Simulation summary

| crystal | symmetry | method | remark | result |
|---|---|---|---|---|
| monoclinic AlNi2Li3O6 | No. 12 | r²SCAN+U | - | ρ 4.38 g/cm3; signed distance to the hull of all other phases (positive above) 3 meV per atom |
| Li7SbSi2O10 | C2/m | DFT-r2SCAN | - | net magnetization 0.00 μ_B/atom |
| trigonal Y2RbAsS2 | No. 164 | r²SCAN+rVV10 | the crystal is unstable | energy to release solid elemental sulfur 3.61 eV per S atom |
| trigonal HfBa2P2S | No. 164 | r²SCAN+rVV10 | - | ρ 5.66 g/cm3; cohesive energy per atom 5.19 eV/atom |